Calculated properties

| Crystal | System | Method | Remark | O K-edge absorption onset at a cross section of 0.25 Mb [eV] | O K-edge absorption centroid position in the 528–548 eV window [eV] | E_peak (O K-edge XAS, peak 1 of 2) [eV] | hν at the 2nd of 2 O K-edge absorption maxima [eV] |
|---|---|---|---|---|---|---|---|
| InGaZnO4 (amorphous, low density, 5.53 g/cm³) | O atom (neighbours Zn at 1.96 Å (which has 4 O), Zn at 1.98 Å (4 O), In at 2.06 Å (5 O)), quenched sample no. 5, free of defects, convolved with a 1 eV broadening function, energies calibrated on the observed peak of ZnO | r2SCAN with a full core hole | such values missed their lab check; a learned potential made the glass | 530.67 | 538.36 | 534.3 | 540.9 |